Simulation summary

DFT (PBEsol) predicts that sodium indium gallium telluride (Na2InGaTe4) (I-42m) has an electron effective mass of 0.12 electron masses.
DFT-LDA predicts that C3HClTe3 (P2_1/c) (at p = 6 GPa) has an electron effective mass of 0.69 electron masses.
TM gives C5H7N11O6 (P-1) (at p = 1 GPa) (remark: doubtful) an electron effective mass of 4.69 electron masses.
r²SCAN+D3(BJ) predicts that C12H16Cl4N2O6Pt (P-1) (at p = 4 GPa) has an electron effective mass of 1.57 electron masses.
r²SCAN+rVV10 gives Si2CN4 (Aea2) (-0.5% [010] uniaxial strain) (remark: doubtful: the result may have an error that comes from the set-up or the analysis) an electron effective mass of 1.05 electron masses.
MVS gives calcium bismuth zirconium oxide (CaBi2ZrO6) (R3) an electron effective mass of 0.88 electron masses.
DFT (PBEsol) predicts that LiHg2AlSe4 (I-4) has an electron effective mass of 0.12 electron masses.
HLE16 predicts that InAl4PSb4 (R3m) (remark: doubtful: the gap is so narrow that the bands may be inverted) has an electron effective mass of 0.09 electron masses.
r2SCAN meta-GGA predicts that Cs2KHfOF5 (I4mm) has an electron effective mass of 0.48 electron masses.
AK13 gives TeOI2 (Pmmn) an electron effective mass of 0.83 electron masses.
optB88-vdW predicts that Na2YBiO4 (P2/m) has an electron effective mass of 0.45 electron masses.
r²SCAN+D3(BJ) predicts that YOI (R-3m) (-1.2% (0001) biaxial strain) has an electron effective mass of 1.23 electron masses.
GLLB-SC predicts that chalcopyrite CuGaTe2 (I-42d) (+1% uniaxial strain along [110]) has an electron effective mass of 0.07 electron masses.
DFT (PBEsol) gives In2Ga2P3As (Pm) (remark: doubtful: the gap is so narrow that the bands may be inverted) an electron effective mass of 0.05 electron masses.
TPSS gives bismuth hafnium oxide (Bi12HfO20) (I23) an electron effective mass of 0.54 electron masses.
BLYP predicts that Au2CdGeS3Se (Cm) has an electron effective mass of 0.30 electron masses.